(110) Ta₂Ir₂AlSb surface (I4̄2d), 4.3 Å film by r²SCAN -> work function 4.39 eV
K₂FeCuC₆N₆ (P1̄), Vac(K) (q = 0) center, 32-atom cell by HSE (remark: doubtful) -> calculated widest gap near the Fermi level 1.802 eV
La2Pd3NiGa2 (P3m1) by HISS -> density of states within about 0.4 eV of the Fermi level 0.451 states/eV per atom
LiAg3Cl4 (I-42m), (100) surface, 11.6 Å film by GGA-PBEsol -> electron affinity 5.18 eV
(0001) rhombohedral HoOF surface, 12.5 Å film by GGA-PBEsol -> mean distance to the nearest neighbour 2.293 Å, distance between the film's outermost nuclei 10.83 Å, shortest distance between two atoms 2.247 Å
(101̄0) CaCuAs surface (P6̄2m), 11.7 Å film by HSE -> ionization energy 2.61 eV
scheelite-type SrMoO₄, Sc(Mo) center, 1 in 4 by HSE -> calculated widest gap near the Fermi level 2.342 eV, calculated gap between filled and empty levels 0.957 eV, net spin moment of the cell 3 μB, largest spin moment on one atom 0.649 μB
MoSeTe (P6₃mc), two-dimensional crystal, 1 layer by HSE -> calculated band gap 1.78 eV
chalcopyrite CdSiAs₂, Fe(Si) center, 10% Fe by GGA-PBEsol -> net spin moment of the cell 2 μB, largest spin moment on one atom 1.722 μB
CsCaI₃ (R3̄c), Iᵢ (q = 0) center, 30-atom cell by r²SCAN (remark: doubtful: the cell, or its vacuum, may be too small for this result) -> calculated widest gap near the Fermi level 3.010 eV, calculated gap between filled and empty levels 0.653 eV
(101) HfAgGe₂ surface (P4/nmm), 7.1 Å film by r2SCAN+rVV10 -> surface energy 1.75 J/m²
(110) BaIrIn₂ surface (Cmcm), 12.3 Å film by HSEsol+SOC -> calculated band gap 0.00 eV